HSEsol run on CoCu2Al4, (100) film, about 12 Å thick (on the ordered crystal's own axes) finished: density of states within about 0.2 eV of the Fermi level = 0.318 states/eV per atom
vdW-DF-C09 run on WPtNi2 (I-4m2), (100) surface, 5.5 Å film finished: density of states within about 0.2 eV of the Fermi level = 1.035 states/eV per atom
optB88-vdW run on SrTl3, slab model of the (111) surface, thickness ≈ 8 Å, Ba substituted for the outermost Sr (remark: doubtful: the k-mesh, or the interpolation on it, may be too coarse) finished: density of states within about 0.2 eV of the Fermi level = 0.724 states/eV per atom
optB86b-vdW+SOC run on CrCo2 (Cmcm, #63), (010) facet, t_film = 6.4 Å finished: density of states within about 0.2 eV of the Fermi level = 1.384 states/eV per atom, largest spin moment on one atom = 0.921 μB, largest orbital moment on one atom, in size = 0.056 μB
HSE03 run on RhSn4 (I41/acd, #142), (110) facet, t_film = 6.6 Å finished: density of states within about 0.2 eV of the Fermi level = 0.493 states/eV per atom
rev-vdW-DF2 run on LaIrIn2 (Cmcm, #63), (010) facet, t_film = 5.1 Å finished: density of states within about 0.2 eV of the Fermi level = 0.904 states/eV per atom
HSE06 run on PtNi4 (I4/m, #87) finished: density of states within about 0.2 eV of the Fermi level = 0.381 states/eV per atom, spin polarisation near the Fermi level = -44.27 %, largest spin moment on one atom = 0.987 μB
PBEsol+SOC run on V2Mo2Al3 (R-3m), (0001) surface, 12.3 Å film finished: density of states within about 0.2 eV of the Fermi level = 0.789 states/eV per atom